Calculated properties

At the LDA level, wurtzite Al<sub>0.67</sub>Sc<sub>0.33</sub>N with 8.33% Y on the cation sublattice (+3% biaxially strained (0001) film, disorder represented by a single Al<sub>28</sub>Sc<sub>16</sub>Y<sub>4</sub>N<sub>48</sub> SQS, concerted polarization flip through the flat-layered hexagonal structure) (remark: not checked against measurements) shows an energy barrier for polarization reversal of 40.1 meV per formula unit and an energy of the switched state referenced to the as-built state, dopants staying on the same sites of 4.1 meV per formula unit.
At the r2SCAN level, polar o-Hf<sub>0.5</sub>Zr<sub>0.5</sub>O<sub>2</sub> with 6.25% of the cations replaced by Sb and 1.56% of the O sites left vacant as compensation (zero pressure, single Hf<sub>15</sub>Zr<sub>15</sub>Sb<sub>2</sub>O<sub>63</sub> SQS realization, uniform (no nucleation or domain walls) switching via Pbcm with through-plane O displacement past the cations) (remark: not checked against measurements) shows an energy barrier for polarization reversal of 158.8 meV per formula unit, an energy of the switched state referenced to the as-built state, dopants staying on the same sites of 0.4 meV per formula unit and a half of the polarisation reversal 2P_s along the c-axis of 70.6 μC/cm2.